Compound & Space group & Case & Functional & Remark & Result \\
\hline
bixbyite In2O3 & Ia-3 & C_O, in the q = +2 charge state & r²SCAN & - & Bader charge of In (one atom 3.5 Å from the defect's centre) 1.93 e; Bader charge of In (one atom 3.6 Å from the defect's centre) 1.89 e; Bader charge of In (one atom 3.7 Å from the defect's centre) 1.88 e; Bader charge of O (one atom 3.7 Å from the defect's centre) -1.27 e; Bader charge of O (one atom 4.7 Å from the defect's centre) -1.26 e \\
clean AlN(10-10) & - & In atom (bonded to 3 C, and to 2 N and Al of the surface) of intact adsorbed InMe3, adsorbed at an areal density of 1.08/nm² & r2SCAN on r2SCAN+rVV10 geometries & partly dissociated, with a bond stretched by over 18%; at best metastable, as a reacted form is lower & Bader charge of In (ground state) 1.47 e; Bader charge of In (with the core hole, counting its charge) 1.76 e; adsorbate's gain of Bader electrons with the core hole (which overstates the charge transfer) 0.35 \\
zinc-blende InP & F-43m & As on In's site, charge +2, atom: In with 4 P at 2.54 to 2.65 Å, 4.2 Å from the defect & r²SCAN & - & Bader charge of In (ground state) 0.82 e; change in the Bader charge of In (from the perfect crystal) 0.00 e \\
InGaZnO4 & P2/m & Si_Ga–O_i complex, Ga and Zn in ordered rows, +1 charge state, oxygen site bonded to 1 Ga at 1.94 Å and 3 In at 2.21–2.23 Å & r²SCAN & - & Bader charge of In (one atom 3.1 Å from the defect's centre) 1.96 e; Bader charge of O (mean over 2 atoms 3.4 Å from the defect's centre) -1.28 e; Bader charge of Ga (one atom 3.5 Å from the defect's centre) 1.93 e; Bader charge of In (mean over 2 atoms 3.5 Å from the defect's centre) 1.95 e; Bader charge of Zn (mean over 2 atoms 3.8 Å from the defect's centre) 1.33 e \\
In adatom on free-standing 1L 1H-MoTe2 with one top-face Te atom exchanged for O & - & deposited from above, final relaxed position & r2SCAN+rVV10 & - & Bader charge of In 0.72 e; Hirshfeld moment of In 0.01 μB; net spin moment 1 μB; shortest In-O distance 2.24 Å \\
bare NiSi(010), in the setting Pnma, whose b is the shortest axis & - & In atom (bonded to Ni of the surface) of reacted InCl3 (split into In (on Ni) and 3 × Cl (on Si)), coverage 0.89 per nm² & r2SCAN on r2SCAN+rVV10 geometries & the thin slab distorts; the surface is metastable, as it has a lower form; other products may be lower & Bader charge of In (ground state) 0.66 e; Bader charge of In (with the core hole, counting its charge) 0.80 e; adsorbate's gain of Bader electrons with the core hole (which overstates the charge transfer) 0.85 \\
In adatom on porous free-standing graphene lacking one six-atom ring, the 6 dangling-bond edge atoms each capped by one H & - & as adsorbed & r2SCAN+rVV10 & - & Bader charge of In 0.51 e; Hirshfeld moment of In 0.26 μB; net spin moment 1 μB; shortest In-C distance 2.71 Å \\
Si(100)-(2×1) with the dangling bond of every dimer atom saturated by one H & - & In atom (in CH3In; bonded to C, and to 2 Si of the surface) of reacted InMe3 (split into CH3In (on Si) and 2 × CH3 (on Si)), adsorbed at an areal density of 0.85/nm² & r2SCAN on r2SCAN+rVV10 geometries & other products may be lower & Bader charge of In (ground state) 0.66 e; Bader charge of In (with the core hole, counting its charge) 0.72 e; adsorbate's gain of Bader electrons with the core hole (which overstates the charge transfer) 0.78 \\